[rev-vdW-DF2//r2SCAN+rVV10] SiH2I2 adsorbed on hydroxylated bixbyite Y2O3(111), with 3.1 bridging OH per nm², coverage 0.52 per nm², intact (remark: not checked against measurements; at best metastable, as a reacted form is lower in r2SCAN+rVV10): E_slab+ads − E_slab − E_ads,free = -1.57 eV
[LDA on r2SCAN+rVV10 geometries] TiN/o-Hf₀.₅Zr₀.₅O₂/TiN stack in short circuit ((001)-oriented Pca2_1 film, Ti-terminated (111) electrodes), 8 cation planes thick, ordered alloy, at +2% biaxial strain, rock-salt TiN strained to fit the film, abrupt single-domain model, polarization counted from cubic fluorite (remark: the same calculation in r2SCAN+rVV10 missed its lab check; a band edge is near the Fermi level in r2SCAN+rVV10, so carriers may spill into the film; includes any change in the interface's bonding): Φn(P away from electrode) − Φn(P toward electrode) = 0.34 eV
[PBEsol on rescaled r2SCAN geometries] MgF₂ [P4₂/mnm], cleavage fracture on (101) planes, tetragonal rutile structure, split between adjacent fluorine planes spaced 1.00 Å apart (remark: not checked against measurements): Griffith work of fracture after relaxation in a 1×1 in-plane cell (both fracture surfaces together) = 1.593 J/m^2, sum of the unrelaxed surface energies of the two cleavage faces (γ1 + γ2) = 1.913 J/m^2, rigid-block cohesive strength estimated at the separation of maximum traction in r2SCAN = 16.3 GPa
[r2SCAN+rVV10] TaCl₅(ads) on dehydrated amorphous SiO₂, 1.4 free OH per 100 Å², strained Si exposed, coverage 0.69 per nm², reacted: its Ta on 1 O, 1 of its Cl on 1 Si, inserted into a surface bond, and in the surface 1 Si-O bond opened (remark: this method missed its lab check; one small patch, and a learned potential made the glass; the surface is metastable, as it has a lower form; other products may be lower): energy of reactive adsorption from the gas phase, negative for exothermic adsorption = -2.09 eV
[scalar-relativistic r2SCAN] He–Te pair (neutral atoms, isolated), for the lowest-energy unrestricted determinant found: number of unpaired electrons (nα − nβ) at r = 0.8 Å = 0.00, number of unpaired electrons (nα − nβ) at r = 0.9 Å = 0.00, number of unpaired electrons (nα − nβ) at r = 1 Å = 0.00, number of unpaired electrons (nα − nβ) at r = 1.1 Å = 0.00, number of unpaired electrons (nα − nβ) at r = 1.2 Å = 0.00, number of unpaired electrons (nα − nβ) at r = 1.3 Å = 0.00
[ωB97M-V/SMD//B3LYP-D4] the aqueous cleavage of the Si-O bond of SiF3-OAs(OH)2 (a cluster model of arsenic-doped oxide) by acid hydrolysis with H3O⁺, 3 further explicit waters, etchant at 1 mol/L, associative path (remark: this method missed its lab check; probably too high, as the hydronium must stay beside the bond): gas-phase electronic contribution to the activation free energy at 25 °C = 11.7 kJ/mol, continuum solvation correction ΔΔG_solv to the free-energy barrier at 25 °C = -29.4 kJ/mol, zero-point energy contribution to the Gibbs free energy of activation at 25 °C = 11.4 kJ/mol, thermal enthalpy contribution to the Gibbs free energy of activation at 25 °C = -9.9 kJ/mol, entropic contribution (−TΔS‡) to the Gibbs free energy of activation at 25 °C = 75.2 kJ/mol
[RPBE//rev-vdW-DF2] reaction 2 Al(C2H5)3(g) + 1/2 [Cu(Me-amd)]2(g) → CuAl2(s) + CH3CHNCH3(g) + 6 C2H4(g) + HCN(g) + 7/2 H2(g), Me-amd: N,N'-dimethylacetamidinate (remark: this method missed its lab check, putting depositions too far uphill): ΔE_elec of reaction = 5.16 eV, free energy of reaction, ΔGr, at 200 °C and a partial pressure of 1 bar for each gas = -1.69 eV, free energy of reaction, ΔGr, at 300 °C and a partial pressure of 1 bar for each gas = -2.89 eV, free energy of reaction, ΔGr, at 400 °C and a partial pressure of 1 bar for each gas = -4.08 eV
[r2SCAN+rVV10] a shorted capacitor of wurtzite Al0.67Sc0.33N (0001) between Al(111) electrodes, 6 cation planes thick, ordered alloy with zigzag chains of the rarer cation, fcc Al strained to fit the film, abrupt single-domain model, at the interface that the polarization points away from (remark: not checked against measurements; an electrode reconstructed): areal density of N(film)–Al(electrode) contacts = 10.9 per nm², shortest N(film)–Al(electrode) distance = 1.92 angstrom, ⟨d⟩ of N(film)–Al(electrode) contacts = 1.94 angstrom, areal density of Sc(film)–Al(electrode) contacts = 14.5 per nm², shortest Sc(film)–Al(electrode) distance = 2.97 angstrom, ⟨d⟩ of Sc(film)–Al(electrode) contacts = 3.24 angstrom
[rev-vdW-DF2] Cu in place of one W atom 2.2 Å below the W(110) surface (remark: this method missed its lab check on pure metals): Cu-for-W substitution energy vs. solid copper and tungsten = 1.43 eV, impurity segregation energy, E(this site) − E(same site type 4.4 Å deep) = -0.04 eV
[r2SCAN on r2SCAN+rVV10 geometries] CoSi₂(111) (bare, Si-Co-Si termination), O atom (bonded to H and Si, and to Si of the surface) of intact adsorbed SiMe3(OH), coverage = 0.91/nm2: Q_Bader of O (ground state) = -1.55 e, Bader charge on core-ionised O, counting the hole's positive charge = -1.05 e, Bader electrons gained by the adsorbate upon core-hole creation (overestimates the charge transfer) = 0.41
[rev-vdW-DF2//r2SCAN+rVV10] clean Cu₂O(111), reaction Cu(HCOO)* + H* (on O) → Cu vacancy holding 1 H + Cu(HCOO)(g) at a top Cu atom (originally bonded to 1 O), 1.24 nm² slab cell (remark: not checked against measurements; its electronic state is in doubt): desorption energy of the volatile etch product = 3.45 eV
[LAK on r2SCAN geometries] amorphous In-Ga-Zn oxide (In:Ga:Zn = 5:1:6), O atom (bonded to 1 In and 2 Zn; 2.78 Å from the defect) at an O vacancy holding one H (charge -1; as H on metal; the missing O was bonded to 2 In and 2 Zn; nearest metals Zn at 1.9 Å, In at 2.1 Å, In at 2.1 Å, Zn at 2.5 Å and In at 3.2 Å) (remark: such values missed their lab check; a learned potential made the glass; it may ionize in a larger cell; metals trap two of the electrons, and in HSE06 such forms are almost never as stable as charge +1): ¹⁷O quadrupole coupling constant (C_Q) = 3.21 MHz
[ωB97X-D3(BJ)] gaseous Mg(SH)⁻, singlet, anion of: (sulfanyl)magnesium: r(Mg-S) = 2.470 angstrom
[optB88-vdW//rev-vdW-DF2] elementary step CH₃C(CH₂)(CH₃)NH₂* + O* → CH₃C(CH)(CH₃)NH₂* + OH* on Ru(0001) (remark: the same calculation in rev-vdW-DF2 missed its lab check): E_act vs. separately adsorbed reactants = 1.42 eV
[r²SCAN] a regular Si-O bond near the interface of amorphous SiO2 on amorphous InGaZnO4 (model 2), 2.1 Å into the amorphous SiO2 from interface 1, total charge 0, reaction: Si-O + H2 → Si-H + H-O (remark: one path at one site in one model; may include a change elsewhere in the stack; not checked against measurements): TS energy referenced to the separated reactants, neutral site and gas-phase H₂ = 2.64 eV, relative energy of the final state (zero: separated neutral site and H₂ gas molecule) = 1.69 eV
[HSE06 on r2SCAN+rVV10 geometries] polar orthorhombic (Pca21) HfO2 with Y on 6.25% of the cation sites, Sc on 6.25% of the cation sites and compensating vacancies on 3.12% of the O sites, stress-free, one quasi-random Hf28Y2Sc2O62 cell, uniform polarization reversal with oxygen crossing the cation planes, through Pbcm (remark: not checked against measurements): energy barrier for polarization reversal = 193.1 meV per formula unit